Computed values

Within DFT-r2SCAN, the (110) surface of Pd$_{4}$P (palladium phosphide) [I4$_{1}$/a] (7.2 Å thick layer) is found to have an electron work function of 4.74 eV.

The (001) surface of CuTa$_{2}$O$_{6}$ (copper tantalum oxide) [P-1] (17.8 Å thick layer) was studied in rMS-RPBEl (remark: not the ground state; doubtful: it includes the strain energy of another functional's geometry), where its specific surface energy equals 0.91 J m-2.

Zn$_{3}$MoN$_{4}$ (zinc molybdenum nitride) [Pmn2$_{1}$] was studied in HISS+SOC, where its calculated largest energy gap near the Fermi level equals 3.994 eV and its calculated electronic gap between occupied and empty levels equals 3.994 eV.

The neutral molybdenum vacancy (V$_{Mo}$) (site 1 of 2) in a sheet of WMo$_{2}$Se$_{6}$ (tungsten molybdenum selenide) (relative to the pure elements, supercell of 27 atoms) was studied in PET-OMat-S (machine-learned potential), where its formation energy E$_{f}$ equals 4.70 eV.

The (110) surface of CaHf4Zn5 [P4/mmm] (9.4 Å film) was studied in PET-OMAD-S (machine-learned potential), where its specific surface energy equals 1.51 J m-2.

Within DFT (LDA), the neutral arsenic vacancy (V$_{As}$) in Al2 As2 Ga1 Sb1 [Imm2] (relative to the pure elements, supercell of 30 atoms) (remark: doubtful: it includes the strain energy of another functional's geometry) is found to have a formation energy E$_{f}$ of 3.94 eV.

Within r2SCAN+rVV10, MgCoGe (magnesium cobalt germanide) [P4/nmm] is found to have a ΔE$_{f}$ of -0.22 eV atom⁻¹.

Substitutional copper on the aluminum site (Cu$_{Al}$) in Ni$_{5}$Al$_{2}$Ge (nickel aluminum germanide) [C2/m] (sublattice concentration 1/8) was studied in DFT-HSE06, where its DOS near E$_{F}$ (about ±0.4 eV) equals 0.312 states/eV per atom.

The neutral germanium vacancy (V$_{Ge}$) (site 5 of 7) in Ge7 S3 Se4 [Cm] (calculated in a cell of 42 atoms) was studied in DFT-PBEsol, where its avg. 1NN radial relaxation around the defect (+ outward, − inward) equals 0.127 Å and its largest displacement of a host atom equals 0.231 Å.

BaMgO$_{2}$ (barium magnesium oxide) [Pnma] was studied in BEEF-vdW (remark: doubtful: it includes the strain energy of another functional's geometry), where its ΔE$_{f}$ equals -2.67 eV atom⁻¹.

Within DFT-HSE06, the (100) surface of AgIn$_{8}$ intermetallic [I4/mmm] (14.7 Å thick layer) (remark: doubtful: it includes the strain energy of another functional's geometry) is found to have a specific surface energy of 0.44 J m-2.

A neutral calcium self-interstitial (Ca$_{i}$) in Ca6 F1 N1 Sn2 [Fm-3m] (calculated in a cell of 30 atoms) was studied in r2SCAN+D3(BJ)-ATM (remark: doubtful: the moment doesn't fit the electron count, so bands are partly filled on this k-mesh), where its total spin magnetic moment of the cell equals 1.556 Bohr magnetons and its largest local magnetic moment (spin contribution) equals 0.164 Bohr magnetons.

Within r2SCAN+D3(BJ), substitutional bromine on the selenium site (Br$_{Se}$) (site 5 of 5) in Pt2 Se5 Ta2 Te3 [P3m1] (sublattice concentration 1/20) is found to have a cell parameter a of 3.686 Å, a c lattice constant of 24.60 Å, a ⟨d$_{NN}$⟩ (dopant site, 3-fold coordination) of 2.735 Å and a relative change in mean atomic volume of 0.528 %.

Within r2SCAN+SOC, the neutral indium vacancy (V$_{In}$) (site 4 of 8) in As3 In8 N5 [P3m1] (calculated in a cell of 48 atoms) is found to have a DOS near E$_{F}$ (about ±0.4 eV) of 0.127 states/eV per atom.

Within MS1, the (110) surface of SrScAgSSe2 [Cmcm] (3.8 Å film) is found to have an electron affinity χ of 3.41 eV.

Within DFT (LDA), MgCuAgZn$_{6}$ intermetallic [Cm] (remark: doubtful: it includes the strain energy of another functional's geometry) is found to have a mixing energy relative to MgCu$_{2}$Zn$_{6}$ and MgAg$_{2}$Zn$_{6}$ in the C2/m structure of 6.476 meV atom⁻¹.

Within DFT-PBEsol, the (110) surface of HfZrAg intermetallic [I4mm] (9.0 Å thick layer) is found to have a specific surface energy of 1.96 J m-2.

A neutral palladium self-interstitial (Pd$_{i}$) in IrPd$_{3}$Ni$_{4}$Si$_{8}$ (iridium palladium nickel silicide) [Cm] (calculated in a cell of 32 atoms) was studied in DFT-r2SCAN, where its DOS near E$_{F}$ (about ±0.4 eV) equals 0.272 states/eV per atom.

Measurements on undoped InGaO3 (β-Ga2O3 type, C2/m) find a band gap of 3.3 eV (approximate). Substitutional rhodium on the indium site (Rh$_{In}$) in InGaO$_{3}$ II (sublattice concentration 1/6) was studied in DFT-HSE06, where its calculated largest energy gap near the Fermi level equals 2.448 eV and its calculated electronic gap between occupied and empty levels equals 2.448 eV.

The (10-10) surface of KCrS2 [P-3m1] (6.2 Å film) was studied in DFT-r2SCAN, where its net spin moment equals 0.75 μ_B/atom.

Within DFT-r2SCAN, substitutional phosphorus on the arsenic site (P$_{As}$) in As3 Sb3 Sc10 [P-62m] (sublattice concentration 1/6) is found to have a cell parameter a of 8.184 Å, a c lattice constant of 5.808 Å, a ⟨d$_{NN}$⟩ (dopant site, 11-fold coordination) of 2.998 Å and a relative change in mean atomic volume of -0.532 %.

C15 ZrMo$_{2}$ was studied in OFR2, where its DOS near E$_{F}$ (about ±0.4 eV) equals 0.625 states/eV per atom.

Substitutional vanadium on the titanium site in MgTi$_{2}$Nb intermetallic [P4/mmm] (sublattice concentration 1/16) was studied in DFT-r2SCAN, where its cell parameter a equals 3.308 Å, its c lattice constant equals 6.757 Å, its ⟨d$_{NN}$⟩ (dopant site, 13-fold coordination) equals 2.990 Å and its relative change in mean atomic volume equals -0.746 %.

Within PET-MAD-S 1.6 (machine-learned potential), Au$_{3}$Mg$_{2}$Cu$_{2}$ intermetallic [I4mm] (remark: doubtful: the cell and its end members may not have kept one structure) is found to have a mixing energy relative to Au$_{3}$Mg$_{4}$ and Au$_{3}$Cu$_{4}$ in the I4/mmm structure of -38.62 meV atom⁻¹.

Within TPSSh, substitutional antimony on the selenium site (Sb$_{Se}$) in NaAlSe$_{2}$ (sodium aluminum selenide) [C2/c] (sublattice concentration 1/16) is found to have a calculated largest energy gap near the Fermi level of 1.715 eV, a calculated electronic gap between occupied and empty levels of 0.950 eV, a total spin magnetic moment of the cell of 1 Bohr magnetons and a largest local magnetic moment (spin contribution) of 0.455 Bohr magnetons.

Within DFT-PBEsol, Sc$_{5}$CuS$_{8}$ (scandium copper sulfide) [F-43m] is found to have a ΔE$_{f}$ of -1.76 eV atom⁻¹.

Mn9SiGe2 [P-3m1] was studied in DFT-r2SCAN, where its volumetric mass density equals 6.968 g/cc, its mean nearest-neighbour (NN) spacing equals 2.636 Å, its cell parameter a equals 5.314 Å, its c lattice constant equals 6.507 Å, its Ge–neighbour distance averaged over the 12 closest atoms equals 2.664 Å and its Si–neighbour distance averaged over the 12 closest atoms equals 2.642 Å.

The (100) surface of SrTiN$_{2}$ (strontium titanium nitride) [P4/nmm] (9.6 Å thick layer) was studied in SevenNet-0 (machine-learned potential), where its specific surface energy equals 0.97 J m-2.

The (010) surface of As2 Ni3 Sb2 [P2$_{1}$/c] (6.4 Å thick layer) was studied in BLYP, where its electron work function equals 4.27 eV.

Within DFT-r2SCAN, AuCuF$_{6}$ (gold copper fluoride) [P2$_{1}$/c] (remark: without LO-TO splitting) is found to have a highest optical phonon frequency at Γ of 559 cm-1.

Within DFT-r2SCAN, the (110) surface of ErAg2In [Fm-3m] (9.7 Å film) is found to have an electron work function of 3.68 eV.

Within DFT-HSE06, NbCu2 [P63/mmc] is found to have a DOS near E$_{F}$ (about ±0.4 eV) of 0.835 states/eV per atom.